silver chromium disulfide in R-3m | PBE | net moment 0.00 μB/atom
barium aluminum sulfide in Ama2 | r2SCAN | calculated least direct gap 4.13 eV; vs measured: BaAl2S4 (cubic, Pa-3): band gap = 4.1 eV
Cs2Ba3SiCl4 in Immm | HSEsol | volume 37.5 Å³/atom
ScPt2Si2 in P4/nmm | r2SCAN | density 10.11 g/cm³ | energy above competing phases 30 meV/atom | cohesive energy 5.97 eV/atom | states at Fermi level 0.51 per eV per atom
Gd2C3 in I-43d | r2SCAN | density 8.01 g/cm³ | cohesive energy 6.52 eV/atom | states at Fermi level 0.13 per eV per atom; vs measured: density = 8.024 g/cm³ (X-ray)
Ag2HgS2 in C2/m | HSE06 | calculated least direct gap 2.27 eV
FeAsSe in Pmn21 | r2SCAN | largest atomic moment 1.16 μB | magnetisation 0.00 T | size of the spin polarisation at Fermi level 0.0 % | lead of parallel spins over the best other order -24 meV per magnetic atom
CaBeGe in P4/nmm | r2SCAN | density 3.62 g/cm³ | energy above competing phases 66 meV/atom | cohesive energy 3.70 eV/atom | states at Fermi level 0.10 per eV per atom
WICl2 in Amm2 | HSE06 | calculated band gap 2.43 eV
sodium yttrium chloride in R-3 | HSE06 | calculated least direct gap 6.88 eV
HfCo2PH in Cmcm | r2SCAN | net moment 0.00 μB/atom
LiSnF3 in P63mc | r2SCAN | electronic permittivity by r2SCAN 2.85